First-principles data

- Y2Sn3 (space group P4/m, No. 83): DFT (r2SCAN) resistivity × MFP, worst axis 35.9 ×10⁻¹⁶ Ω m²
- Pd5As (space group C2/m, No. 12): DFT (r2SCAN) density of states at the Fermi energy 0.49 per eV per atom
- La3Te2S2 (space group C2/m, No. 12): r²SCAN+rVV10 principal component of the electric field gradient at the tellurium site 0.81 ×10²¹ V/m², Te-site field-gradient asymmetry parameter 0.46, principal component of the electric field gradient at the sulfur site -0.39 ×10²¹ V/m², S-site field-gradient asymmetry parameter 0.97, S quadrupolar coupling constant C_Q (absolute value) 0.662 MHz, frequency of the uppermost S NQR line 0.379 MHz
- Ba5Ga4Se10 (space group Fmm2): r²SCAN+rVV10 K_0 38 GPa
- SrNi2Sn (space group P63/mmc, No. 194): DFT (r2SCAN) formation energy from the elements -0.32 eV/atom
- Sc4Rh3Ir (space group I4/mmm, No. 139): DFT (r2SCAN) formation energy from the elements -1.09 eV/atom
- Ga23O27N5 (space group P1, No. 1): DFT (r2SCAN) conduction-band effective mass 0.26 m0
- Sr2Pd4AuSb3 (space group P-4m2): DFT (r2SCAN) average volume per atom 22.8 Å^3/atom
- K2CuVS4 (space group Fddd, No. 70): r²SCAN+rVV10 shifted to the HSE06 gap refractive index extrapolated to infinite wavelength 2.32, high-frequency relative permittivity 5.38, 589 nm refractive index 2.58, long-wavelength refractive-index anisotropy 0.280, Δn(589 nm) 0.401, photon energy hν at the 1 per micron onset of direct absorption 2.54 eV
- CrNi4 (space group I4/m, No. 87): DFT (r2SCAN) mean Bader charge on chromium atoms 0.85 e, mean Bader charge on nickel atoms -0.21 e
- MnScF5 (space group C2/c, No. 15): r²SCAN+U Sc–F nearest-neighbor distance 1.99 angstrom, Mn–F nearest-neighbor distance 2.02 angstrom
- La2Y3Se4 (space group Immm, No. 71): hybrid DFT (HSE06) max abs(m) in Y atomic spheres 0.15 μB, max abs(m) in La atomic spheres 0.14 μB
- Au2InAl (space group P21/m): DFT (r2SCAN) gold 5d occupation number per atom 9.6, occupied Au 5d band centre relative to E_F -5.34 eV, indium 5s occupation number per atom 1.3, occupied In 5s band centre relative to E_F -5.22 eV, indium 5p occupation number per atom 2.0, occupied In 5p band centre relative to E_F -3.89 eV
- La2RhCuZn4 (space group Amm2, No. 38): DFT (r2SCAN) ε″ (interband, 0.5 eV) 57, ε″ (interband, 0.75 eV) 38, ε″ (interband, 1 eV) 32, ε″ (interband, 1.25 eV) 29, ε″ (interband, 1.5 eV) 24, ε″ (interband, 2 eV) 21
- BaAg2Cl6 (space group Immm, No. 71): r²SCAN+rVV10 ε″ (interband, 0.5 eV) 4.4, ε″ (interband, 0.75 eV) 3.2, ε″ (interband, 1 eV) 4.7, ε″ (interband, 1.25 eV) 2.7, ε″ (interband, 1.5 eV) 1.9, ε″ (interband, 2 eV) 1.4
- Rb3MoN3 (space group Cmcm, No. 63): DFT (r2SCAN) principal component of the electric field gradient at the molybdenum site 4.86 ×10²¹ V/m², Mo-site field-gradient asymmetry parameter 0.51, Mo quadrupolar coupling constant C_Q (absolute value) 2.58 MHz, frequency of the uppermost Mo NQR line 0.741 MHz
- RbPtUS3 (space group Cmcm): DFT (r2SCAN) formation energy from the elements -1.39 eV/atom
- Heusler LiPd2Ge (space group Fm-3m): DFT (r2SCAN) shear modulus 33.6 GPa, elastic modulus 93.2 GPa, Poisson's ratio σ 0.39, ρ_calc 8.88 g cm⁻³, K 135 GPa, elastic anisotropy index Aᵁ 6.5
- NbNiRhIn (space group F-43m, No. 216): DFT (r2SCAN) formation energy from the elements -0.30 eV/atom
- NaTl2InCl6 (space group P21/c): hybrid DFT (HSE06) calculated minimum direct band gap 4.29 eV, calculated electronic band gap E_g with SOC included 4.19 eV, calculated minimum direct band gap with spin-orbit coupling 4.27 eV
- Ba3MgPa2O9 (space group P-3m1, No. 164): DFT (r2SCAN) splitting of the top two valence bands 0.00 eV
- NiPt2 (space group I41/amd): DFT (r2SCAN) calculated electronic band gap E_g with SOC included 0.00 eV
- CuAlHfS4 (space group Imma): DFT (r2SCAN) average volume per atom 18.8 Å^3/atom
- ScZrFe2Si2C (space group Cm, No. 8): DFT (r2SCAN) single-crystal elastic constant C11 262 GPa, single-crystal elastic constant C12 77.6 GPa, single-crystal elastic constant C13 16.8 GPa, single-crystal elastic constant C22 290 GPa, single-crystal elastic constant C23 121 GPa, single-crystal elastic constant C33 222 GPa